Simulation summary

HfSeTe (P-6m2), W substituting for Hf (next to 6 Se), 1 in 8 | PET-OMAD-S (machine-learned potential) (remark: doubtful: it includes the strain energy of another functional's geometry) | substitution energy: 3.1 eV
YAuCu4 (F-43m), Sc substituting for Y, 1 in 4 | vdW-DF-cx (remark: doubtful: it includes the strain energy of another functional's geometry) | substitution energy: 0.2 eV